Calculated properties

## ligand-exchange pathway from SiCl$_4$ + SiH$_2$I$_2$ to SiCl$_3$I + SiH$_2$ClI in the gas phase
ωB97M-V//ωB97X-D3(BJ) results
remark: not checked against measurements
singlet TS enthalpy relative to isolated reactants (T = 298 K): 183.2 kJ/mol